1. bare (111)-oriented rhodium surface, ordered monolayer of the sulfonic acid C18H38O3S (R-SO3H → RSO3* + ½ H2, R = octadecyl), 4.6 molecules/nm², 2 per cell: optB88-vdW on rev-vdW-DF2 geometries (remark: not checked against measurements) SAM formation energy per molecule vs the unfunctionalized surface and gas-phase precursor (negative if exothermic) -3.36 eV
2. bare tetragonal SrTiO3(001), SrO-ended, ordered monolayer of the carboxylic acid C7H6O2 (R-COOH → RCOO* + H*, R = phenyl, H* on a surface anion), 3.3 molecules/nm², 1 per cell: rev-vdW-DF2 (remark: not checked against measurements) SAM formation energy per molecule vs the unfunctionalized surface and gas-phase precursor (negative if exothermic) -2.47 eV, area-normalised energy of reaction between the uncoated substrate and the vapour (negative when exothermic) -8.1 eV/nm²
3. bare (0001)-oriented cobalt surface, ordered monolayer of the carboxylic acid C12H22O2 (R-COOH → RCOO* + ½ H2, R = undec-10-enyl), 4.76 molecules/nm², 1 per cell: optB88-vdW on rev-vdW-DF2 geometries (remark: not checked against measurements) SAM formation energy per molecule vs the unfunctionalized surface and gas-phase precursor (negative if exothermic) -2.33 eV
4. bare monoclinic ZrO2(-111), ordered monolayer of the alcohol C4H10O (R-OH → RO* + H*, R = butyl, H* on a surface anion), 4.51 molecules per nm², 2 per cell: r²SCAN+rVV10 on rev-vdW-DF2 geometries (remark: not checked against measurements; protons moved, so the layer isn't quite the equation's product) SAM formation energy per molecule vs the unfunctionalized surface and gas-phase precursor (negative if exothermic) -1.67 eV
5. bare w-ZnO(10-10), ordered monolayer of the carboxylic acid C11H5F17O2 (R-COOH → RCOO* + H*, R = 1H,1H,2H,2H-perfluorodecyl, H* on a surface anion), 2.39 molecules/nm², 2 per cell: BEEF-vdW on rev-vdW-DF2 geometries (remark: not checked against measurements) SAM formation energy per molecule vs the unfunctionalized surface and gas-phase precursor (negative if exothermic) -2.94 eV
6. bare α-Al2O3(0001), ordered monolayer of the thiol C18H38S (R-SH → RS* + H*, R = octadecyl, H* on a surface anion), 3.41 molecules per nm², 2 per cell: r²SCAN+rVV10 on rev-vdW-DF2 geometries (remark: not checked against measurements) SAM formation energy per molecule vs the unfunctionalized surface and gas-phase precursor (negative if exothermic) -2.97 eV
7. bare Pt(111), ordered monolayer of the carboxylic acid C7H6O2 (R-COOH → RCOO* + ½ H2, R = phenyl), 3.75 molecules per nm², 1 per cell: optB88-vdW on rev-vdW-DF2 geometries (remark: not checked against measurements) SAM formation energy per molecule vs the unfunctionalized surface and gas-phase precursor (negative if exothermic) -0.68 eV
8. clean ZrN(100), ordered monolayer of the thiol C4H10S (R-SH → RS* + ½ H2, R = butyl), 3.18 molecules/nm², 1 per cell: rev-vdW-DF2 (remark: not checked against measurements) SAM formation energy per molecule vs the unfunctionalized surface and gas-phase precursor (negative if exothermic) -2.15 eV, area-normalised energy of reaction between the uncoated substrate and the vapour (negative when exothermic) -6.8 eV/nm², work function Φ of the uncoated substrate 2.73 eV
9. clean NiAl(110), ordered monolayer of the alkyne C14H26 (R-C≡CH → RCC* + ½ H2, R = dodecyl), 3.46 molecules/nm², 2 per cell: rev-vdW-DF2 (remark: not checked against measurements) SAM formation energy per molecule vs the unfunctionalized surface and gas-phase precursor (negative if exothermic) -2.08 eV, area-normalised energy of reaction between the uncoated substrate and the vapour (negative when exothermic) -7.2 eV/nm², work function Φ of the uncoated substrate 4.92 eV
10. bare (111)-oriented gold surface, ordered monolayer of the amine C8H19N (R-NH2 → RNH2*, R = octyl), 5.49 molecules/nm², 2 per cell: BEEF-vdW on rev-vdW-DF2 geometries (remark: not checked against measurements; without the herringbone reconstruction; not every molecule is bonded to the surface) SAM formation energy per molecule vs the unfunctionalized surface and gas-phase precursor (negative if exothermic) -0.67 eV
11. bare (111)-oriented nickel surface, ordered monolayer of the thiol C6HF5S (R-SH → RS* + ½ H2, R = pentafluorophenyl), 3.21 molecules/nm², 2 per cell: BEEF-vdW on rev-vdW-DF2 geometries (remark: not checked against measurements) SAM formation energy per molecule vs the unfunctionalized surface and gas-phase precursor (negative if exothermic) -1.42 eV, work function Φ of the uncoated substrate 5.28 eV
12. bare rutile TiO2(110), ordered monolayer of the carboxylic acid C12H22O2 (R-COOH → RCOO* + H*, R = undec-10-enyl, H* on a surface anion), 5.23 molecules per nm², 2 per cell: BEEF-vdW on rev-vdW-DF2 geometries (remark: not checked against measurements; sensitive to the slab's thickness; not every molecule is bonded to the surface; protons moved, so the layer isn't quite the equation's product) SAM formation energy per molecule vs the unfunctionalized surface and gas-phase precursor (negative if exothermic) -1.57 eV
13. bare Ta(110), ordered monolayer of the thiol C11H24OS (R-SH → RS* + ½ H2, R = 11-hydroxyundecyl), 3.72 molecules per nm², 2 per cell: rev-vdW-DF2 (remark: not checked against measurements) SAM formation energy per molecule vs the unfunctionalized surface and gas-phase precursor (negative if exothermic) -3.75 eV, area-normalised energy of reaction between the uncoated substrate and the vapour (negative when exothermic) -14.0 eV/nm², work function Φ of the uncoated substrate 5.06 eV
14. α-quartz SiO2(0001) surface with a geminal silanol density of 9.7 nm⁻², ordered monolayer of the silanetriol C6H3F5O3Si (O-H* + R-Si(OH)3 → O-Si(OH)2R* + H2O, R = pentafluorophenyl), 2.44 molecules/nm², 1 per cell: BEEF-vdW on rev-vdW-DF2 geometries (remark: not checked against measurements; the silanes aren't cross-linked) SAM formation energy per molecule vs the unfunctionalized surface and gas-phase precursor (negative if exothermic) -0.56 eV
15. bare (111)-oriented iridium surface, ordered monolayer of the alcohol C10H5F17O (R-OH → RO* + ½ H2, R = 1H,1H,2H,2H-perfluorodecyl), 2.62 molecules/nm², 1 per cell: r²SCAN+rVV10 on rev-vdW-DF2 geometries (remark: not checked against measurements; a thicker slab probably binds a little more strongly) SAM formation energy per molecule vs the unfunctionalized surface and gas-phase precursor (negative if exothermic) -0.83 eV
16. bare Pd(111), ordered monolayer of the amine C18H39N (R-NH2 → RNH2*, R = octadecyl), 4.36 molecules per nm², 2 per cell: BEEF-vdW on rev-vdW-DF2 geometries (remark: not checked against measurements; r2SCAN+rVV10's magnetism here may be an artefact) SAM formation energy per molecule vs the unfunctionalized surface and gas-phase precursor (negative if exothermic) -1.64 eV, work function Φ of the uncoated substrate 5.47 eV
17. bare Ru(0001), ordered monolayer of the thiol C6H5F9S (R-SH → RS* + ½ H2, R = 1H,1H,2H,2H-perfluorohexyl), 2.27 molecules per nm², 1 per cell: r²SCAN+rVV10 on rev-vdW-DF2 geometries (remark: not checked against measurements) SAM formation energy per molecule vs the unfunctionalized surface and gas-phase precursor (negative if exothermic) -2.88 eV, work function Φ of the uncoated substrate 5.16 eV
18. bare (111)-oriented aluminum surface, ordered monolayer of the sulfonic acid C12H26O3S (R-SO3H → RSO3* + ½ H2, R = dodecyl), 4.15 molecules/nm², 2 per cell: rev-vdW-DF2 (remark: not checked against measurements; a thicker slab binds a little more weakly) SAM formation energy per molecule vs the unfunctionalized surface and gas-phase precursor (negative if exothermic) -3.04 eV, area-normalised energy of reaction between the uncoated substrate and the vapour (negative when exothermic) -12.6 eV/nm²
19. bare RuAl(110), ordered monolayer of the phosphonic acid C8H19O3P (R-PO(OH)2 → RPO3H* + ½ H2, R = octyl), 3.99 molecules per nm², 1 per cell: rev-vdW-DF2 (remark: not checked against measurements; r2SCAN+rVV10's magnetism here may be an artefact) SAM formation energy per molecule vs the unfunctionalized surface and gas-phase precursor (negative if exothermic) -2.51 eV, area-normalised energy of reaction between the uncoated substrate and the vapour (negative when exothermic) -10.0 eV/nm², work function Φ of the uncoated substrate 4.95 eV
20. bare Cu(100), ordered monolayer of the phosphonic acid C12H24F3O3P (R-PO(OH)2 → RPO3H* + ½ H2, R = 12,12,12-trifluorododecyl), 4.51 molecules per nm², 2 per cell: optB88-vdW on rev-vdW-DF2 geometries (remark: not checked against measurements) SAM formation energy per molecule vs the unfunctionalized surface and gas-phase precursor (negative if exothermic) -3.22 eV
21. bare AlN(10-10), ordered monolayer of the thiol C7H8S (R-SH → RS* + H*, R = benzyl, H* on a surface anion), 4.32 molecules per nm², 2 per cell: BEEF-vdW on rev-vdW-DF2 geometries (remark: not checked against measurements) SAM formation energy per molecule vs the unfunctionalized surface and gas-phase precursor (negative if exothermic) -3.00 eV
22. clean MgO(100), ordered monolayer of the amine C8H19N (R-NH2 → RNH2*, R = octyl), 3.79 molecules/nm², 1 per cell: optB88-vdW on rev-vdW-DF2 geometries (remark: not checked against measurements) SAM formation energy per molecule vs the unfunctionalized surface and gas-phase precursor (negative if exothermic) -1.52 eV
23. unpassivated (0001) face of hexagonal La2O3, ordered monolayer of the phosphonic acid C18H39O3P (R-PO(OH)2 → RPO3H* + H*, R = octadecyl, H* on a surface anion), 4.99 molecules/nm², 2 per cell: rev-vdW-DF2 (remark: not checked against measurements; protons moved, so the layer isn't quite the equation's product; includes a rearrangement of the surface) SAM formation energy per molecule vs the unfunctionalized surface and gas-phase precursor (negative if exothermic) -3.58 eV, area-normalised energy of reaction between the uncoated substrate and the vapour (negative when exothermic) -17.9 eV/nm²
24. bare SnO2(110) in the rutile structure, ordered monolayer of the phosphonic acid C7H9O3P (R-PO(OH)2 → RPO3H* + H*, R = benzyl, H* on a surface anion), 3.11 molecules/nm², 2 per cell: BEEF-vdW on rev-vdW-DF2 geometries (remark: not checked against measurements; sensitive to the slab's thickness; a proton has passed between the heads, so the equation gives their average form) SAM formation energy per molecule vs the unfunctionalized surface and gas-phase precursor (negative if exothermic) -2.94 eV